DFT results

formula & space group & case & functional & Bader charge of the Sb atom (defect charge +1) [e] & Bader charge of the Sb atom (defect charge -1) [e] \\
\hline
cubic ordered Mg$_{0.125}$Zn$_{0.875}$Se & F$\bar{4}$3m, #216 & Sb$_{\mathrm{Se}}$, ordered alloy, 16e, Zn×4 at 2.47 Å on average & r²SCAN & -0.21 & -0.53 \\